[r²SCAN+rVV10 with HSE06 band edges] MoO3 on ZrNCl (remark: unreliable, as it has next to no gap): electron barrier from the lower sheet into the upper = -2.063 eV
[r²SCAN+rVV10 with HSE06 band edges] InSe on PtTeS: electron barrier from the lower sheet into the upper = 1.078 eV